Simulation summary

Q: What does harmonic transition-state theory on optB88-vdW//rev-vdW-DF2 give for the splitting of adsorbed O2 into 2 adsorbed oxygen atoms on the rhodium (111) surface carrying 1.3 cyclopentadienyl groups per square nanometer (1.57 nm² cell) (remark: the same calculation in rev-vdW-DF2 missed its lab check on clean surfaces' barriers; any barrier to entering the layer is left out)?
A: The log10 of the reactive sticking probability at 300 °C, assuming no blocking by the layer is 0.0.

Q: What does harmonic transition-state theory on r²SCAN+rVV10//rev-vdW-DF2 give for the reaction Ru(C6H6)(chd)* → Ru(cyclo[CCHCHCHCHCH])(chd)* + H* on Ru(0001) precovered with 1.3 C6H6 per nm² (1.59 nm² cell, chd: 1,3-cyclohexadiene) (remark: the same calculation in rev-vdW-DF2 missed its lab check on clean surfaces' barriers; the barrier may be too high, as the path starts above the reactants' lowest state; any barrier to entering the layer is left out)?
A: The log10 of the reactive sticking probability at 300 °C, assuming no blocking by the layer is 0.0.

Q: What does harmonic transition-state theory on RPBE//rev-vdW-DF2 give for the surface reaction HCOOH(ad) → CHOH(ad) + O(ad) on ethylbenzene-modified Mo(110) (1.7 molecules nm⁻²) (1.75 nm² cell, PhEt: ethylbenzene) (remark: the search may have missed a lower arrangement of the layer; any barrier to entering the layer is left out)?
A: The log10 of the reactive sticking probability at 300 °C, assuming no blocking by the layer is -4.8.